DFT results

We ran LDA on La2Ag2SiSn [P3m1] and found that its density of states within about 0.2 eV of the Fermi level is 0.268 states/eV per atom. We ran PBE0 on monoclinic ScAgSSe [Cm] (biaxially strained by -3% in the (010) plane) and found that its computed smallest direct gap is 3.040 eV. We ran rVV10 on trigonal TiHf$_2$S$_4$Se$_2$ [P-3m1] and found that its volume is 22.7 Å³/atom. We ran GGA-PBEsol on Ca2AgAuO4 [C2/m] and found that its formation energy is -1.64 eV/atom. We ran optB86b-vdW on monoclinic vanadium tetrafluoride (VF$_4$) [P2$_1$/c] and found that its largest spin moment on one atom is 0.978 μB. When tetragonal SrFeCoP$_2$ [I-4m2] is calculated with MACE-MPA-0 (machine-learned potential), the bulk modulus is 92 GPa. When monoclinic CdHgZn$_2$Se$_4$ [Cm] (uniaxially strained by +1% along [100]) is calculated with HLE17, the computed smallest direct gap is 1.132 eV. We ran rev-vdW-DF2 on monoclinic Sn$_2$PbGeSe$_8$ [P2/m] (under +4.5% shear between [100] and [010]) and found that its density of states within about 0.4 eV of the Fermi level is 0.552 states/eV per atom. When monoclinic CsKAuP [P2$_1$/m] (at 2 GPa) is calculated with RS-DDH, the computed smallest direct gap is 1.569 eV. When Li4BaP2 [R-3m] is calculated with r²SCAN, the electron effective mass is 0.46 m_e. When trigonal scandium oxysulfide (Sc$_2$O$_2$S) [P-3m1] (uniaxially strained by -1.5% along [0001]) is calculated with QSGW, the computed smallest direct gap is 4.819 eV. We ran r2SCAN+rVV10 on hexagonal BaPt [P6$_3$/mmc] and found that its computed band gap is 0.00 eV.